Calculated properties

According to DFT (PBEsol), a neutral O vacancy (next to 1 Mn, 1 Sb and 1 Sn) in MnSn2SbO8 [Cmmm] (24-atom cell, from the pure elements) has an E_f of 2.95 eV. According to MACE-MPA-0 (machine-learned potential), GaIn8Pt3 [#221] (remark: without LO-TO splitting) has a highest phonon wavenumber at q = 0 (without LO–TO splitting) of 152 cm-1. At the hybrid DFT (HSE06) level, AgCd3Cu2Mg2 [#21] shows a volume of 17.9 A^3/atom. At the HISS level, Ti6Cu4In5Pb [Amm2] shows a DOS near E_F (about ±0.4 eV) of 0.361 states/eV per atom. At the DFT (r2SCAN) level, a neutral hafnium vacancy in FeHfPd6 [#194] (32-atom cell, from the pure elements) shows an E_f of 4.39 eV. At the DFT-LDA level, a neutral O interstitial in InGaSTe [P-6m2] (32-atom cell, from the pure elements) (remark: doubtful: it includes the strain energy of another functional's geometry) shows an E_f of -1.28 eV. According to hybrid DFT (HSE06), the Co3MoTi4(110) surface [#123] (4.3 Å film) (remark: doubtful: it includes the strain energy of another functional's geometry) has a surface energy σ of 2.16 J m-2. According to DFT (PBEsol), NiSc3Zn2 [#65] (remark: without LO-TO splitting) has a highest phonon wavenumber at q = 0 (without LO–TO splitting) of 257 cm-1. According to WC, the AgAl4Cu2(100) surface [#107] (5.5 Å film) (remark: doubtful: the cells may differ in a second way, such as a distortion that only some of them made, so their differences needn't come from the stated change) has a surface energy σ of 1.37 J m-2. According to SevenNet-0 (machine-learned potential), a neutral rubidium vacancy in F4O2OsRb2 [#12] (36-atom cell, from the pure elements) has an E_f of 3.52 eV. Measurements on CuH (P63mc) find a formation enthalpy of 5.1 kcal/mol, or 0.111 eV/atom (298 K). At the DFT-LDA level, wurtzite cuprous hydride (remark: doubtful: it includes the strain energy of another functional's geometry) shows an E_form of 0.02 eV atom⁻¹. At the HSEsol level, the (010) surface of SrRhBi [P21/m] (6.8 Å film) shows a DOS near E_F (about ±0.2 eV) of 0.654 states/eV per atom. At the MACE-MPA-0 (machine-learned potential) level, Pt2Ta [#139] shows an E_form of -0.76 eV atom⁻¹. At the r²SCAN+SOC level, a neutral niobium vacancy in Nb2Si6W [#21] (36-atom cell, from the pure elements) (remark: doubtful: it includes the strain energy of another functional's geometry) shows an E_f of 3.59 eV. According to DFT (r2SCAN), neutral zinc on the iridium site in Ag2IrZn5 [#12] (32-atom cell) has an average outward breathing displacement of the defect's nearest neighbours of 0.027 angstrom and a greatest distance moved by any host atom of 0.059 angstrom. At the DFT (PBEsol) level, sulfur substituting for selenium in Ba2SeTe [#59] (1 in 8) shows a substitution energy of -0.06 eV.